{"formula": "bare (100) face of TiN vs. amorphous SiO2 with 4.1 OH per nm²", "case": "initial uptake of HfCl4 after the inhibitor pyridine (100 Pa; a full layer wherever it stays), precursor at 10 Pa", "xc": "transition-state theory on rev-vdW-DF2//r²SCAN+rVV10 (no better than guessing on published processes)", "remark": "this method missed its lab check on sticking probabilities; first steps on ideal surfaces, not a film's selectivity; one patch of a glass that a learned potential made; the limits are for a further step that takes 1 s or no time; the slab has a lower form; this approach missed its lab check on selectivity; uptake on TiN(100) is rough", "lower limit of log10(uptake rate on TiN(100) / uptake rate on SiO2) at 250 °C": -20.6, "lower limit of log10(uptake rate on TiN(100) / uptake rate on SiO2) at 350 °C": -19.4, "upper limit of the common logarithm of the ratio of the uptake rate on the (100) surface of TiN to that on SiO2 at 250 °C": -19.3, "upper limit of the common logarithm of the ratio of the uptake rate on the (100) surface of TiN to that on SiO2 at 350 °C": -16.1}